First-principles data

DFT-LDA gives In3GaTe4 [No. 156] ((0001) biaxial strain, ε = +2%) a strain energy per atom of 5.306 meV/atom and a mean in-plane stress σ∥ (positive = tensile) of 1.256 GPa.

GGA-PBE gives HfNb2O6 [No. 21] a heat of formation of -2.61 eV atom⁻¹.

mBJ predicts that ScAlB2N4 [No. 6] (uniaxial strain ε = -3% along [001]) has a calculated minimum direct band gap of 3.297 eV.

MACE-MPA-0 (machine-learned potential) gives Ga2AlAsSb2 [No. 156] a bulk modulus B0 of 53 GPa.

vdW-DF-cx predicts that WReS4 [No. 11] (at a pressure of 6 GPa) has a volume per atom of 16.3 Å³ per atom.

DFT-LDA gives AlVAs2I2 [No. 8] a DOS within ~0.2 eV of EF of 0.447 states/eV per atom, an electron spin polarization in an energy window around EF of 30.68 % and a largest single-site spin moment (m_max) of 0.517 μB.

PET-OMat-S (machine-learned potential) predicts that Sc3GaN4 [No. 11] has a heat of formation of -1.46 eV atom⁻¹.

DFT-LDA predicts that GaAlN2 [No. 31] (+1.6% (001) biaxial strain, out-of-plane dimension fixed) has a reciprocal of the direction-averaged inverse hole effective mass of 0.551 m_e.